r2SCAN+rVV10 run on ZrSSe monolayer (Se-Zr-S from the bottom) on PtSe₂, the upper layer displaced by 5/12 of the long diagonal of the cell relative to AbC CbA stacking, sites lettered from the bottom, anions in capitals, strained to a common lattice, AbC AcB is at 1/3 (remark: not checked against measurements) finished: energy difference relative to the AbC AcB stacking configuration = 6.37 meV per unit cell, van der Waals gap (distance between facing atomic planes) = 3.199 Å, ΔV (top vacuum − bottom vacuum) = 112.1 mV
DFT-r2SCAN run on 4H-SiC, vacancy-F pair (V_Si–Fᵢ), 4H polytype, charge -2, Cs symmetry, atom: the defect's F, with 1 C as neighbours finished: highest single-atom vibrational wavenumber with all other atoms frozen = 656 cm^-1, ν̃_E (intermediate-stiffness axis, all other atoms fixed) = 245 cm^-1, single-atom vibrational frequency in the softest direction with all other atoms frozen = 200 cm^-1
rev-vdW-DF2//r2SCAN+rVV10 run on clean Si(001)-2×1, reaction GeH3SiH3(g) → GeH2SiH3* + H* (dissociative adsorption) at facing atoms of two dimer rows (bare Si and bare Si), 2.36 nm² cell (remark: not checked against measurements) finished: binding energy of the reactant to the surface (negative if bound) = -0.71 eV
DFT-r2SCAN run on an extra C atom in amorphous W36Si14N50, in one cell, at the most stable site, with nearby atoms Si 1.83, W 2.09, W 2.15, W 2.31 Å away (remark: a most stable site has a host atom moved to another place, and a lower one may have been missed; a learned potential made the glass) finished: frequency of the lowest of three localized C vibrations with the host held fixed = 360 cm^-1, frozen-host C vibrational frequency ν2 (second of three in ascending order) = 507 cm^-1, C vibrational frequency (frozen host, highest of three modes) = 778 cm^-1
DFT-HSE06 run on α-Al₂O₃, C-Y pair (C_Al–Y_Al), charge +2, spin 1/2, about C1 symmetry, nucleus: Al with 6 O at 1.81 to 2.01 Å, 2.01 Å from the atom with the most spin (remark: the isotropic part lacks core polarization) finished: isotropic component of the aluminum-27 hyperfine interaction = -11.4 MHz, ²⁷Al dipolar hyperfine coupling b (A∥ = a_iso + 2b) = 0.79 MHz
HSE06-D3(BJ)//r2SCAN+rVV10 run on (110) CuCl surface, reaction Cu* + Cl* + CH3OH(g) → Cu(OCH3)* + HCl(g) at a top Cu atom (originally bonded to 3 Cl), 1.60 nm² cell (remark: not checked against measurements; the whole slab distorted, so it may not be the real surface) finished: reaction energy for uptake of the ligand = 1.22 eV
PBEsol on r2SCAN geometries run on additional ruthenium atom in the amorphous WO₃ matrix, charge 0, mean over cells' lowest sites (remark: not checked against measurements; a learned potential made the glass; charge or spin leaves the guest in some cells; the glass settled further in some cells) finished: solution energy relative to bulk Ru = 1.95 eV, solution energy with a gas-phase Ru atom as reference = -5.81 eV
r2SCAN on HSE06 geometries run on zincite (ZnO), Li-Mg pair (Li_Zn–Mg_Zn), charge 0, spin 1/2, about Cs symmetry, nucleus: O with 3 Zn at 2.01 to 2.02 Å, with the most spin (remark: in a test radical the isotropic part was over 25% off the all-electron value) finished: a_iso(¹⁷O) = -38.3 MHz, anisotropic ¹⁷O hyperfine coupling constant b (A∥ = a + 2b) = -48.1 MHz
binary-encounter-Bethe (BEB) theory on G0W0 levels//ωB97X-D3(BJ) run on gaseous FeCp(CO)2, name: dicarbonyl(cyclopentadienyl)iron (remark: not checked against measurements) finished: maximum total electron ionization cross section σ_max = 21.6 Å², electron impact energy at maximum σ_ion = 86 eV
LAK on r2SCAN geometries run on Mg-doped InAlP₂ (P-4m2, 3.12% of Al sites substituted, 3.4×10²⁰ cm⁻³), ordered alloy, periodic array of neutral dopants, at the undoped r2SCAN lattice, no spin-orbit coupling (remark: the same calculation in HSE06 missed its lab check) finished: hole conductivity effective mass = 0.659 m₀, unscreened free-carrier plasma energy = 0.844 eV
DFT-HSE06 run on hafnon (HfSiO₄), B-P pair (B_Si–P_Si), charge +1, spin 1/2, about Cs symmetry, nucleus: P with 4 O at 1.54 Å, part of the defect, 5.03 Å from the atom with the most spin finished: local spin population from Voronoi analysis = 0.000 electrons
collision-limit rate theory on ωB97M-V//ωB97X-D3(BJ) run on the gas-phase protolysis GaF3 + HN(CH3)2 → Ga(N(CH3)2)F2 + HF (remark: this method missed its lab check on rates; no saddle was found, and the real rate may be far lower; the pair may be trapped as a complex) finished: log10 of an upper bound on the high-pressure-limit rate coefficient in cm³ molecule⁻¹ s⁻¹ at 100 °C = -13.1, log10 of an upper bound on the high-pressure-limit rate coefficient in cm³ molecule⁻¹ s⁻¹ at 200 °C = -12.5, log10 of an upper bound on the high-pressure-limit rate coefficient in cm³ molecule⁻¹ s⁻¹ at 300 °C = -12.0, log10 of an upper bound on the high-pressure-limit rate coefficient in cm³ molecule⁻¹ s⁻¹ at 400 °C = -11.7
transition-state theory on HSE06-D3(BJ)//r2SCAN+rVV10 run on β-Si3N4(0001) with 6.0 NH2 and 6.0 NH per nm², reaction N-AlEt2* + N2H4 → N-AlEt(NHNH2)* + C2H6 (co-reactant's ligand exchange; following N-H* + AlEt3 → N-AlEt2* + C2H6; the grafted Al is bonded to one N and two NH2 of the surface), 1.50 nm² cell (remark: r2SCAN+rVV10 missed its lab check on barriers; a higher saddle may lie on the way) finished: lg(k/s⁻¹) for passage over the barrier from the adsorbed state at 100 °C = -6.7, lg(k/s⁻¹) for passage over the barrier from the adsorbed state at 200 °C = -2.6, lg(k/s⁻¹) for passage over the barrier from the adsorbed state at 300 °C = 0.1, lg(k/s⁻¹) for passage over the barrier from the adsorbed state at 400 °C = 2.0
HSE06-D3(BJ)//r2SCAN+rVV10 run on clean GaAs(111)B(2×2) slab, neutral S atom on As's site, 1.66 nm² cell (remark: r2SCAN+rVV10 missed its lab check; includes a rearrangement of the surface; its electronic state is in doubt) finished: E_seg (atomic layer 5 → 3, negative if favorable) = -0.26 eV
DFT-r2SCAN run on NbN (P-6m2), Ag on Nb's site (remark: not checked against measurements) finished: defect formation energy of dissolved Ag, chemical potentials fixed by bulk Ag and bulk Nb = 5.14 eV
CCSD(T)//ωB97X-D3(BJ) run on gas-phase dissociative electron attachment e⁻ + Al(NMe2)3 → Al(NMe2)2 + NMe2⁻ (remark: not checked against measurements) finished: thermochemical threshold Eth(0 K) = 3.51 eV
DD-RSH-CAM run on Ge4Se3S (P-1), interstitial H, an ordered alloy (remark: a lower state may be missing; this method missed its lab check) finished: ε(+1/-1) − Ev = 0.92 eV, Ec − ε(+1/-1) = 0.49 eV
HSE06 ΔSCF on r2SCAN geometries run on amorphous In-Ga-Zn oxide (In:Ga:Zn = 2:1:1), Ga atom (with a share of the trapped electrons; neighbours O at 1.85, 1.85 and 1.99 Å; nearest metal Ga at 2.41 Å; 1.76 Å from the defect) at an O vacancy with one H 2.2 Å away (charge -1; as H on metal; the missing O was bonded to 1 In and 2 Ga; the metals nearest to the vacant site are Ga at 1.0 Å, Ga at 1.8 Å, In at 2.7 Å, In at 3.0 Å and Zn at 3.4 Å) (remark: not checked against measurements; a learned potential made the glass; metals trap two of the electrons, and in HSE06 such forms are almost never as stable as charge +1; without the cell's charged background, about 0.2 eV higher per unit of positive charge) finished: ΔBE(Ga 2p) relative to the Ga mean in the defect-free film = -0.59 eV
transition-state theory on HSE06//r2SCAN+rVV10 run on one osmium atom adsorbed on a 1T-phase HfS₂ monolayer (remark: the same calculation in r2SCAN+rVV10 missed its lab check on barriers; assumes that the spin changes freely along the path; the prefactor is assumed, and may be tenfold off) finished: single-path hopping rate in the most favourable direction at 25 °C = 0.0056 s⁻¹, single-path hopping rate in the most favourable direction at 100 °C = 7.4 s⁻¹, single-path hopping rate in the most favourable direction at 250 °C = 29000 s⁻¹, single-path hopping rate in the most favourable direction at 400 °C = 3e+06 s⁻¹
RPBE//rev-vdW-DF2 run on splitting of surface-bound N₂H₄ into 2 surface-bound NH₂ fragments on the (110) face of molybdenum already carrying 12.5 CO per square nanometer, 1.12 nm² cell (remark: any barrier to entering the layer is left out) finished: transition-state energy relative to the gas-phase reactant = 1.51 eV
r2SCAN+rVV10//rev-vdW-DF2 run on the reaction CH3CHCHC* → CH2CHCHC* + H* on Si-terminated hexagonal MoSi2(10-11) (remark: not checked against measurements) finished: reaction energy at infinite separation of the adsorbed species = -0.04 eV
DFT-PBEsol run on clean Cu(111) surface, band of the twist of CH2 bonded to C and S (mixed with the rock of CH3 bonded to C; the lower in wavenumber of 2 such; one mode per cell) at the reacting site after the step EtSH → SEt* + H* (EtSH dissociates at a bond to H), 0.9 nm² cell (remark: not checked against measurements; the product may have lower forms) finished: infrared intensity I⊥ (per cell, field perpendicular to the surface plane) = 0.1 km/mol
harmonic transition-state theory on optB88-vdW//rev-vdW-DF2 run on SiH₄* dissociation to SiH₃* + H* on the Ru/Si termination of CsCl-type RuSi(110), Si-precovered at 14.4 nm⁻², 0.97 nm² cell (remark: the same calculation in rev-vdW-DF2 missed its lab check on clean surfaces' barriers; the surface itself rearranges) finished: log10(kf/s⁻¹) at 200 °C = 2.2, log10(kf/s⁻¹) at 300 °C = 3.8, log10(kf/s⁻¹) at 400 °C = 4.9, log10 of the reverse rate constant in s⁻¹ at 300 °C, per site at unit coverages = 0.0, log10 of the reaction probability per gas-surface collision at 300 °C = -7.8
DFT-PBEsol run on In-substituted wurtzite Zn₀.₆₇Mg₀.₃₃O (cation-site fraction 4.17%) with compensating cation vacancies (cation-site fraction 2.08%), stress-free, one quasi-random Zn29Mg16In2O48 cell, uniform polarization reversal through the layered hexagonal structure (remark: the same calculation in r2SCAN+rVV10 missed its lab check; real films switch at far lower fields) finished: ideal coercive field from the steepest point of the switching energy profile, forward = 9.0 MV/cm, backward-switching intrinsic Ec, from the steepest gradient of the energy–polarization path = 7.9 MV/cm